Computed values

Ti2Pt3Zn2 [R-3m], Al substitutional on Zn (Al_Zn), 1 in 8 by HSE06 (remark: doubtful: it includes the strain energy of another functional's geometry) -> ΔE_sub -0.52 eV
Pt2Si3 [P6_3/mmc], Pb substitutional on Pt (Pb_Pt), 1 in 12 by rev-vdW-DF2 (remark: doubtful: it includes the strain energy of another functional's geometry) -> ΔE_sub 3.93 eV
Ti2CO [I4_1/amd] by vdW-DF2 -> density of electronic states g(E) within roughly 0.2 eV on either side of the Fermi level 0.405 states/eV per atom
RbKBrI(110) surface [P4/mmm], 3.5 Å film by LDA -> ionization potential (IP) 5.81 eV
TaPd [P4/mmm], neutral vacant Ta site (Va_Ta), 32-atom cell by OFR2 -> density of electronic states g(E) within roughly 0.4 eV on either side of the Fermi level 0.771 states/eV per atom
TiRu5Al4 [P4/mmm], neutral Ru antisite on the Al site (Ru_Al) (site 1 of 2), 40-atom cell by r2SCAN -> mean radial displacement of the defect's first coordination shell (positive outward) 0.011 Å, largest displacement of a host atom 0.068 Å
Pt5NiGe4 [Amm2], (010) surface, 3.5 Å film by MACE-MPA-0 (machine-learned potential) -> surface energy 0.75 J/m^2
TaSeTe [P3m1], nanosheet, 1 layer by r²SCAN+SOC (remark: doubtful: it includes the strain energy of another functional's geometry) -> E_f -0.60 eV/atom